DFT results

We ran r²SCAN on HSE06 geometries on Hg on In's site in bixbyite In2O3 (Ia-3) (charge 0, spin 1/2, on the In site with 6 O at a mean 2.19 Å, about C2 symmetry, nucleus: In with 6 O at 2.12 to 2.23 Å, 2.23 Å from the atom with the most spin, mean of 2 alike) and found that its ¹¹⁵In nuclear quadrupole coupling constant is 114 MHz and its Voronoi spin population of the atom is -0.003 electrons.